HfTi2Ge2 (P4/mbm) | DFT-r2SCAN | density of states within about 0.4 eV of the Fermi level: 0.684 states/eV per atom
TaAu, (101)-oriented slab, about 12 Å thick ({111} on the underlying cubic axes) | rev-vdW-DF2 | density of states within about 0.2 eV of the Fermi level: 0.741 states/eV per atom
cubic ScHfRhZn (F-43m, no. 216) | HISS | density of states within about 0.4 eV of the Fermi level: 0.377 states/eV per atom
monoclinic W₃Mo₂Ge₂Si₈ (C2/m, no. 12), (110)-oriented surface, 7.8 Å film | DFT-r2SCAN | surface energy: 2.40 J/m²
Cd4SnSe2Te3 (C2) | DFT-HSE06 | computed band gap: 0.00 eV
tetragonal Hg₂Zn₅Te₇ (I-4m2, no. 119), neutral interstitial Te, 28-atom cell | vdW-DF3-opt2 | computed widest gap near the Fermi level: 0.563 eV | computed gap between filled and empty levels: 0.563 eV
monoclinic CaYS₂ (C2/m, no. 12) | DFT-r2SCAN | lattice constant a: 6.811 Å | lattice constant b: 3.934 Å | lattice constant c: 6.914 Å | density: 3.666 g/cm³ | mean distance to the nearest neighbour: 2.788 Å | mean distance from Ca to its 6 nearest neighbours: 2.814 Å
trigonal Ti₂Pt₂SSe₇ (P3m1, no. 156), neutral Pt vacancy defect (site 2 of 2), 36-atom cell, from the pure elements | DFT (LDA) (remark: doubtful: it includes the strain energy of another functional's geometry) | defect formation energy: 3.20 eV
monoclinic Te₂As₂S (C2/m, no. 12) | SCAN+rVV10 | volume: 25.4 Å³ per atom
tetragonal La₄InTe₃ (I4/mmm, no. 139), (100)-oriented surface, 6.4 Å film | DFT-PBEsol | work function: 3.33 eV
tetragonal LaRhNiSi₂ (I-4m2, no. 119), (100)-oriented surface, 4.1 Å film | PBEsol+DMFT | largest lasting moment of a d shell in the paramagnet: 0.059 μB | largest instantaneous moment of a d shell: 1.162 μB | mass enhancement of the quasiparticles: 1.067
tetragonal Sr₂Pt₃AuAs₄ (P-4m2, no. 115), neutral Sr-on-Pt antisite defect (4-fold site), 40-atom cell | DFT-r2SCAN | density of states within about 0.4 eV of the Fermi level: 0.314 states/eV per atom
BaO (P4/nmm) | rev-vdW-DF2 | computed band gap: 3.57 eV [expt.: BaO (Fm-3m): band gap = 3.9 eV]
CaOCl, neutral Cl vacancy defect in a sheet, 24-atom cell | MS0 (remark: doubtful) | ionization potential: 6.79 eV
MoRu3Ge4 (R3) | DFT-HSE06 | computed band gap: 0.00 eV
tetragonal Rb₂CaCl₂I₂ (I4/mmm, no. 139), (100)-oriented surface, 5.3 Å film | DFT-HSE06 | surface energy: 0.16 J/m²